According to r2SCAN+rVV10, the reaction N(surface) + 3 HF(g) → 3 F(surface) + NH3(g) on initially clean cubic TaN(100) with 7.8 nm⁻² of N replaced, each by 3 F (A = 0.77 nm² per surface cell) (remark: not checked against measurements; a rebuilt layer, which a real surface needn't reach; r2SCAN+rVV10's magnetism here may be an artefact; the slab may be too thin; the starting surface has a lower form) has a mean energy of reaction for building up this coverage from zero of -4.26 eV and an average ΔE of reaction over the coverage range from 5.2 per nm² to the present coverage of -4.64 eV.